Calculated properties

Hf5Ir13Cu2 (space group P4/mmm) was studied in GGA-PBE, where its formation energy equals -0.70 eV/atom.

Within r²SCAN, Lu3HgC (space group Pm-3m) is found to have a density of 11.53 g/cm³, an energy above competing phases of -49 meV/atom, a cohesive energy of 4.76 eV/atom and a states at Fermi level of 0.71 per eV per atom.

Within r²SCAN, Cs2PtAs4 (space group P42/mmc) is found to have a density of 5.20 g/cm³, a cohesive energy of 3.01 eV/atom and a states at Fermi level of 0.345 per eV per atom.

Within r²SCAN+rVV10, ThSbI (space group F-43m) is found to have a net magnetic moment of 0.00 μB/atom.